Computed values

compound & case & functional & remark & non-dissociative adsorption energy (negative if bound) [eV] \\
\hline
clean C54-TiSi$_2$(001) & MoO2Cl2 adsorbed on a full inhibitor layer of acetic acid (bound by AcOH → C2H3O2* + H*; 3.2 per nm²), less one molecule per cell,, lateral cell area: 1.57 nm² & rev-vdW-DF2//r²SCAN+rVV10 & not checked against measurements; its electronic state is in doubt; the slab has a lower form & -2.82 \\
clean Ru(0001) surface & MoO2Cl2 adsorbed on a full inhibitor layer of 3-hexyne (bound by hexyne → C6H9* + ½ H2; 3.2 per nm²), less one molecule per cell,, lateral cell area: 1.57 nm² & optB88-vdW//r²SCAN+rVV10 & not checked against measurements & -0.63 \\
bare Cu(111) & methoxo(methyl)bis(methylcyclopentadienyl)hafnium adsorbed on a full inhibitor layer of acetic acid (bound by AcOH → C2H3O2* + ½ H2; 6.7 per nm²), less one molecule per cell,, 1.48 nm² cell & r²SCAN+rVV10 & not checked against measurements; the inhibitors move aside, over an unknown barrier & -0.77 \\
clean Mo(110) surface & phenylphosphonic acid adsorbed, lateral cell area: 1.12 nm² & optB88-vdW//r²SCAN+rVV10 & not checked against measurements & -3.56 \\
bare Co(0001) & tricarbonyl(trimethylenemethane)ruthenium adsorbed on a full inhibitor layer of acetylacetone (enol) (bound by Hacac → C5H7O2* + ½ H2; 2.7 per nm²), 1.47 nm² cell & rev-vdW-DF2//r²SCAN+rVV10 & not checked against measurements & -0.44 \\
Cu$_2$O(100) with a bridging OH density of 5.6 nm⁻², as a model of the native oxide on Cu & (benzene)(1,3-cyclohexadiene)ruthenium adsorbed, lateral cell area: 1.43 nm² & HSE06-D3(BJ)//r²SCAN+rVV10 & not checked against measurements & -1.07 \\
amorphous Al$_2$O$_3$ with 7.2×10¹⁴ OH/cm² & bis(tert-butylimido)bis(dimethylamido)molybdenum adsorbed on a full inhibitor layer of bis(dimethylamino)dimethylsilane (bound by SiMe2(NMe2)2 + H* → SiC4H12N* + C2H7N; 1.8 per nm²), less one molecule per cell,, lateral cell area: 1.11 nm² & rev-vdW-DF2//r²SCAN+rVV10 & not checked against measurements; crowded by its periodic images; it binds more strongly between the inhibitors; one patch of a glass that a learned potential made; the slab has a lower form & -1.10 \\
clean Pt(111) surface & MoCl5 adsorbed on a full inhibitor layer of acetylacetone (enol) (bound by Hacac → C5H7O2* + ½ H2; 2.4 per nm²), less one molecule per cell,, lateral cell area: 1.67 nm² & r²SCAN+rVV10 & not checked against measurements & -3.17 \\
amorphous SiO$_2$ with 4.1×10¹⁴ OH/cm² & tetrakis(dimethylamido)hafnium adsorbed on a full inhibitor layer of butanoic acid (bound by nPrCOOH + OH* → C4H7O2* + H2O; 3.4 per nm²), lateral cell area: 1.45 nm² & rev-vdW-DF2//r²SCAN+rVV10 & not checked against measurements; one patch of a glass that a learned potential made; the slab has a lower form & -0.75 \\
amorphous HfO$_2$ with 6.7×10¹⁴ OH/cm² & tricarbonyl(trimethylenemethane)ruthenium adsorbed on a full inhibitor layer of bis(dimethylamino)dimethylsilane (bound by SiMe2(NMe2)2 + H* → SiC4H12N* + C2H7N; 1.7 per nm²), lateral cell area: 1.19 nm² & HSE06-D3(BJ)//r²SCAN+rVV10 & not checked against measurements; one patch of a glass that a learned potential made & -0.61 \\
clean W(110) surface & Hf(NO3)4 adsorbed on a full inhibitor layer of aniline (bound by aniline → C6H6N* + ½ H2; 2.0 per nm²), less one molecule per cell,, lateral cell area: 1.48 nm² & optB88-vdW//r²SCAN+rVV10 & not checked against measurements; the adsorbed precursor is ionized, so this holds only at about one per cell & -1.03 \\
θ-TaN(0001), with a full layer of NH in the places of the next N & H2 adsorbed, lateral cell area: 0.89 nm² & rev-vdW-DF2//r²SCAN+rVV10 & not checked against measurements; its electronic state is in doubt & -0.05 \\